[Zr(C5H7O2)2(OH)2]⁰(aq), distorted octahedral, singlet, ligand bound by 4 carbonyl O; ligand, in any protonation state: acetylacetonate / B3LYP-D4/C-PCM with no outer waters / shortest bond length from Zr to the ligand's carbonyl O: 2.133 Å / longest bond length from Zr to the ligand's carbonyl O: 2.193 Å / bond length R(Zr–OH): 1.996 Å